Within r²SCAN ΔSCF on r²SCAN+rVV10 geometries, a surface Ti atom (bonded to 5 O, and to C of the adsorbate; 0.9 Å below the adsorbate-free surface's top heavy atom) beside the adsorbed product of the step AlMe3 → AlMe2* + Me* on clean (110) face of TiO$_2$ in the rutile structure (areal coverage of 0.87 per square nanometer) (remark: its lab check passed, but had no case like this; its calibration, in a metal, may not carry over; the product may have lower forms; less sure, as electrons probably drifted into a level that the hole pulls down; less sure for a transition metal in a compound) is found to have a binding energy E$_b$ of the titanium 2p3/2 level with respect to the vacuum level of the surface without adsorbates (calibrated to one measured line) of 463.37 eV.

Within transition-state theory on rev-vdW-DF2, a single Na adatom on clean RuAl(110) (remark: the same calculation in r2SCAN+rVV10 missed its lab check on barriers; the prefactor is assumed, and may be tenfold off; only a scale, as the barrier is under 3 kT) is found to have a single-path hopping rate in the most favourable direction at 100 °C of 1.4e+11 s⁻¹, a single-path hopping rate in the most favourable direction at 250 °C of 2.9e+11 s⁻¹ and a single-path hopping rate in the most favourable direction at 400 °C of 4.4e+11 s⁻¹.

Within HISS, Cr on Ti's site in tetragonal SrTiO3 in I4/mcm (net spin 2 μB at charge 0 and 3 μB at charge -1) (remark: depends on the cell's size; may include a distortion of the host itself; such values missed their lab check) is found to have a Franck–Condon relaxation energy in charge state 0 after a vertical transition from charge state -1 of 1.16 eV, a Huang–Rhys factor on the q = 0 potential energy surface, starting from the q = -1 structure of 25, an effective harmonic phonon energy of the q = 0 potential energy curve in the 0/-1 configuration coordinate diagram of 40 meV, a Franck–Condon relaxation energy in charge state -1 after a vertical transition from charge state 0 of 1.34 eV, a Huang–Rhys factor on the q = -1 potential energy surface, starting from the q = 0 structure of 28 and an effective harmonic phonon energy of the q = -1 potential energy curve in the 0/-1 configuration coordinate diagram of 41 meV.

Mg segregated to the coincidence interface between W(001) and TiN(001) (solute coverage 1 atom per 0.80 nm², 8:9 coincidence cell, 45° rotation, TiN strained -0.2% and -0.2%) was studied in GGA-PBEsol (remark: not checked against measurements; an idealized interface, with no sites tried inside the TiN), where its segregation energy at the most stable site, relative to a substitutional site in bulk W (negative = favorable segregation) equals -1.27 eV.

Within r2SCAN meta-GGA, an O atom (bonded to 2 In and 1 Ga; 2.77 Å from the defect) at an O vacancy (charge +2; the missing O was bonded to 4 In; nearest metals In at 2.3 Å, In at 2.3 Å, In at 2.5 Å, In at 2.7 Å and Ga at 3.8 Å) in indium gallium oxide (amorphous, 2 In per 1 Ga) (remark: such values missed their lab check; a learned potential made the glass) is found to have a C_Q(¹⁷O) of 5.40 MHz and a η$_Q$ of 0.46.

Within rev-vdW-DF2//r²SCAN+rVV10, N2 adsorbed on hydroxylated wurtzite ZnO(0001), with 5.6 bridging OH per nm² (coverage 0.92 per nm², intact) (remark: not checked against measurements; the slab has an unscreened polarization field) is found to have an adsorbate binding energy E$_b$ (more negative = stronger binding) of -0.11 eV.

Within PBEsol on HSE06 geometries, Hf on Ga's site next to a vacancy of Ga in beta-Ga2O3 in C2/m (charge -1, spin 1/2, on the Ga site with 4 O at a mean 1.84 Å and the Ga site with 4 O at a mean 1.84 Å, about Cs symmetry, nucleus: Ga with 6 O at 1.93 to 2.11 Å, 1.99 Å from the atom with the most spin, mean of 2 alike) (remark: this charge is never the stable one; the isotropic part lacks core polarization) is found to have a ⁶⁹Ga isotropic hyperfine coupling of -90.3 MHz and an anisotropic part (A∥ − a$_{iso}$)/2 of the ⁶⁹Ga hyperfine interaction of -0.49 MHz.

Within r²SCAN+rVV10, a surface Hf atom (bonded to 3 O and 4 F, and to N of the adsorbate; 2.0 Å below the adsorbate-free surface's top heavy atom) beside intact adsorbed HNMe2 on fluorinated monoclinic HfO$_2$(-111) surface (18.3 F/nm²) (areal coverage of 0.76 per square nanometer) (remark: the surface is metastable, as it has a lower form; a bond of the surface opens) is found to have a distance from Hf to its nearest bonded O neighbour of 1.95 Å, a maximum bond distance r$_{max}$(Hf–O) of 2.30 Å, a distance from Hf to its nearest bonded F neighbour of 2.05 Å, a maximum bond distance r$_{max}$(Hf–F) of 2.37 Å and a surface–adsorbate Hf–N bond length of 2.47 Å.

orthorhombic HfSi$_2$ in Cmcm, No. 63 (C49 structure, axes c < a < b, in tension along [100], other stresses relaxed) was studied in r2SCAN meta-GGA, where its E$_{strain}$ at tensile strain ε = 1% equals 1.0 meV/atom, its E$_{strain}$ at tensile strain ε = 2.5% equals 6.3 meV/atom, its E$_{strain}$ at tensile strain ε = 5% equals 24.4 meV/atom, its E$_{strain}$ at tensile strain ε = 7.5% equals 52.8 meV/atom and its E$_{strain}$ at tensile strain ε = 10% equals 89.5 meV/atom.

the transition state of the gas-phase oxidative addition IrH(PF3)3 + CH3CH2I → IrH(C2H5)I(PF3)3 (singlet path) was studied in ωB97X-D3(BJ), where its magnitude of ν$_{imag}$ equals 472 cm-1 and its Hirshfeld charge of the first reactant fragment equals -0.09 e.

Within r2SCAN meta-GGA, gallium-site beryllium paired with gallium-site boron in wurtzite GaN in P6$_3$mc, No. 186 (charge 0, Cs symmetry, local vibrational mode: the 9th highest of 11, in a phonon gap) is found to have a fractional contribution to the kinetic energy of the mode from one nitrogen atom located 1.71 Å from the defect beryllium of 0.05, a fractional contribution to the kinetic energy of the mode from one nitrogen atom located 1.70 Å from the defect beryllium of 0.04 and an angle of the mode eigenvector to the crystallographic c axis at the defect's beryllium atom of 8 degrees.

the reaction RuCp(CO)2* → Ru(CO)2* + (Cp)* on Ru(0001) was studied in harmonic transition-state theory on rev-vdW-DF2 (remark: this method missed its lab check on barriers; a ligand is bound by another atom than usual; a much lower path may exist; DFT didn't follow the whole path), where its log10 of the reverse rate constant in s⁻¹ at 300 °C, per site at unit coverages equals 2.0.